Compound & Space group & System & Functional & Result \\
\hline
Mg2 Pd9 W1 & P4/mmm, #123 & - & r2SCAN meta-GGA & mean density of states in a window of roughly ±0.4 eV centred on E_F 0.618 states/eV per atom \\
Mo1 Nb1 P3 Ta1 & P3m1, #156 & Hf atom occupying a Ta lattice site (Hf(Ta)), 1 of 4 replaced & DFT-LDA & mean density of states in a window of roughly ±0.4 eV centred on E_F 0.359 states/eV per atom \\
Ti3TaRu2 & P4/mmm & neutral Ta-on-Ru antisite, 24-atom cell & OFR2 & mean density of states in a window of roughly ±0.4 eV centred on E_F 0.830 states/eV per atom \\
Ga2 In1 La1 Pt1 & P4/nmm, #129 & - & MVS & mean density of states in a window of roughly ±0.4 eV centred on E_F 0.414 states/eV per atom \\
ordered PtS0.25SeTe0.75 & Pm, #6 & neutral Pt-on-Se antisite (Pt(Se)) (site 1 of 4), supercell size: 24 atoms & MVS & mean density of states in a window of roughly ±0.4 eV centred on E_F 0.230 states/eV per atom \\
Al1 Ta2 W1 & P4/mmm, #123 & - & HSEsol & mean density of states in a window of roughly ±0.4 eV centred on E_F 0.413 states/eV per atom; modulus of rigidity (Hill average) 104.1 GPa; Young's modulus E in the Hill approximation 269.8 GPa; C11 312.9 GPa; C12 184.5 GPa; C13 154.0 GPa \\
O1 Sc3 Zn1 & P63/m, #176 & neutral O vacancy (V(O)), supercell size: 30 atoms & DFT-LDA & mean density of states in a window of roughly ±0.4 eV centred on E_F 0.949 states/eV per atom \\
Fe1 Mn2 Ni6 Pd3 & Amm2, #38 & neutral Mn-on-Pd antisite (Mn(Pd)) (next to 2 Fe, 2 Mn, 6 Ni and 2 Pd), supercell size: 24 atoms & HSE06 hybrid DFT & mean density of states in a window of roughly ±0.4 eV centred on E_F 0.255 states/eV per atom; DOS spin polarization near E_F -10.63 %; cell spin magnetic moment 37.9 μ_B; largest local spin magnetic moment μ_spin 4.100 μ_B \\